Simulation summary

| Formula | Space group | Case | Theory | Remark | Result |
|---|---|---|---|---|---|
| Ta2BaNaO6 | C2/m, #12 | - | HSE06 | - | density of states within about 0.4 eV of the Fermi level 0.151 states/eV per atom |
| In2Sc3Mg | - | slab cut parallel to the (10-10) plane, ~9 Å thick ({211} of the parent cubic lattice) | LDA | - | work function 3.33 eV |
| Ni2Pt2Al5Si3 | Fmm2 | - | MACE-MPA-0 (machine-learned potential) | - | bulk modulus 136 GPa |
| AuPtTi | - | slab cut parallel to the (001) plane, thickness t ≈ 8 Å (ordered-cell indices), Ag substitution at the outermost Au sites | BEEF-vdW | - | density of states within about 0.2 eV of the Fermi level 0.934 states/eV per atom |
| AuCs5As2 | R-3m, #166 | - | r2SCAN | - | hole mass (harmonic mean over directions) 0.780 m_e |
| pyrite-type GeN2 | Pa-3 | Ag substituting for Ge, 1 in 16 | AM05 | - | net spin moment of the cell 1 μB; largest spin moment on one atom 0.277 μB |
| WNb2TaS8 | Imm2, #44 | neutral antisite Ta on the Nb sublattice (Ta_Nb), 24-site supercell | r²SCAN+D3(BJ) | doubtful: the cells may differ in a second way, such as a distortion that only some of them made, so their differences needn't come from the stated change | density of states within about 0.4 eV of the Fermi level 0.495 states/eV per atom |
| CsBH4 | F-43m | (110) surface, 12.8 Å film | r2SCAN | - | ionization energy 6.46 eV |